At the r2SCAN ΔSCF level, a Ga atom (neighbours O at 1.76, 1.77 and 1.80 Å; nearest metal Ga at 3.07 Å; 2.54 Å from the defect) at an O vacancy (charge +2; the missing O was bonded to 1 In, 1 Ga and 1 Zn; nearest metals Zn at 1.9 Å, In at 2.2 Å, Ga at 2.5 Å, Ga at 3.2 Å and Ga at 3.3 Å) in low-density amorphous structure of InGaZnO₄ at 4.75 grams per cubic centimetre (remark: not checked against measurements; a learned potential made the glass; without the cell's charged background, about 0.2 eV higher per unit of positive charge) shows a gallium 2p core-level binding energy minus its mean value in the film without defects of 0.97 eV.